DFT results

Q: What does PBEsol on rescaled r²SCAN geometries give for P bound to a monovacancy in Ti (P6_3/mmc, hexagonal) (P next to 12 Ti) (remark: not checked against measurements)?
A: The Eb of interstitial P to the vacancy (no ZPE, Eb > 0 for attraction) is 3.22 eV and the Eb(P–vacancy) for interstitial P (positive = bound, incl. r²SCAN ZPE) is 3.25 eV.